{"formula": "BaGa", "sg": "P6₃/mmc", "case": "neutral Ga interstitial, 24-atom host supercell", "xc": "r²SCAN", "maximum change in position of a host atom [Å]": 0.598}